Calculated properties

Within r2SCAN, ordered ZnGe₀.₅Si₀.₅As₂ (I-4) is found to have a max. principal κ_L (300 K, BTE, r2SCAN) of 19.42 W/(m K).